Computed values

Compound & System & Functional & Minimum interatomic distance between H of the adsorbed molecule and Cu of the substrate surface [angstrom] & Largest relative increase in intramolecular H–H bond length on adsorption [%] & net charge of the adsorbed molecule by Bader charge analysis [e] \\
\hline
bare Cu(100) slab & H2 adsorbed, 1.01 nm² supercell & r²SCAN+rVV10 & 1.81 & 6 & -0.02 \\